DFT results

Pb₂Sn₂HgS₅ [Cm], Cm-type order, 50% pairs of dissimilar atoms; hybrid DFT (HSE06) (remark: doubtful: it includes the strain energy of another functional's geometry); energy difference ΔE with respect to the Cm arrangement having 14% dissimilar-atom pairs -2.758 meV atom⁻¹